DFT results

HSE06 run on Ga replacing Si near the interface of SiO2 on the polar GaN surfaces, 1.3 Å into amorphous SiO2 from interface 2 (N face, (000-1), of GaN), site bonded to 1 N + 3 O (remark: one site in one model; involves a charge at which the stack's own anions bond to each other; this method missed its lab check) finished: ε(+1/-1) − E_VBM, GaN = 1.14 eV, conduction band minimum of GaN minus the (+1/-1) charge transition level = 2.07 eV, Fermi level above the amorphous SiO2 VBM at which charge states +1 and -1 have equal formation energy = 2.19 eV, (+1/-1) charge transition level below the CBM of amorphous SiO2 = 5.28 eV
r2SCAN run on oxygen vacancy near the interface of (0001)-oriented GaN with HfO2, GaN(000-1)/a-HfO2, N face, interface 2, 3.9 Å into a-HfO2, site coordinated by 4 Hf (remark: one site in one model; one charge is only metastable; the glass itself may hold the carrier; the defect moves or rebonds away from this site; a lower structure may be missing; the same calculation in HSE06 missed its lab check) finished: ε(+2/0) − E_VBM, GaN = 2.95 eV
HISS run on Ga vacancy near the interface of coherently strained Al0.25Ga0.75N on GaN(0001), Al0.25Ga0.75N side of interface 2, which is the N-polar (000-1) face of GaN, 1.0 Å in, 4 N nearest neighbours (remark: one site in one model; the same calculation in HSE06 missed its lab check) finished: ε(0/-1) − E_VBM, GaN = 1.59 eV, ε(-1/-2) − E_VBM, GaN = 2.19 eV, ε(-2/-3) − E_VBM, GaN = 2.61 eV
HISS run on interstitial H near the interface of Al2SiO5 on GaN(0001), 5.0 Å into the amorphous Al2SiO5 from interface 1, the Ga face, (0001), of GaN against Al2SiO5, bonded to 1 O at charge +1, bonded to 1 Si at charge -1 (remark: one site in one model; a metastable level in HSE06; the H stays a proton, with its electrons on the stack's own atoms; the same calculation in HSE06 missed its lab check) finished: ε(0/-1) − E_VBM, GaN = 1.47 eV